Calculated properties

formula	space group	system	theory	result
Mg2AgInSe4	Cm	-	HSE06	volume 27.3 A^3/atom
Y2IrSi	Amm2	+1% uniaxial deformation along [001]	PBEsol	frequency of the lowest Γ-point optical mode (negative values denote imaginary frequencies) 92.67 cm^-1